Computed values

Calculations on Al2MgSi10O24 (#1) with r²SCAN yield an electron self-trapping energy of 1.15 eV, an electron polaron level depth (E_CBM − ε_pol) of 2.82 eV and a depth of the self-trapped electron level on Mg of 2.82 eV.
Calculations on Hf15CaO31 (#1) with r²SCAN yield an electron self-trapping energy of 1.12 eV, an electron polaron level depth (E_CBM − ε_pol) of 2.29 eV and a depth of the self-trapped electron level on Hf of 2.29 eV.
With r²SCAN, we obtain for tetragonal niobium oxyphosphate an electron self-trapping energy of 0.63 eV, an electron polaron level depth (E_CBM − ε_pol) of 1.47 eV and a depth of the self-trapped electron level on Nb of 1.47 eV.
Calculations on VBiCa2O6 (#36) with r²SCAN yield an electron self-trapping energy of 0.94 eV, an electron polaron level depth (E_CBM − ε_pol) of 1.94 eV and an electron self-trapping energy at a metal or metalloid site of 0.94 eV.
With r²SCAN, we obtain for Ag6Re2O8TeSe (P21) (remark: no self-trapped carrier was found) an electron self-trapping energy of 0.00 eV.
With r²SCAN, we obtain for Ti4K5O6F9 (#164) an electron self-trapping energy of 0.58 eV, an electron polaron level depth (E_CBM − ε_pol) of 1.51 eV and an electron self-trapping energy at a metal or metalloid site of 0.58 eV.
With r²SCAN, we obtain for scandium aluminate perovskite (#62) an electron self-trapping energy of 0.57 eV, an electron polaron level depth (E_CBM − ε_pol) of 1.45 eV and a depth of the self-trapped electron level on Sc of 1.45 eV.
Calculations on ZnCdCu4Ge2O8 (#1) with r²SCAN (remark: no self-trapped carrier was found) yield an electron self-trapping energy of 0.00 eV.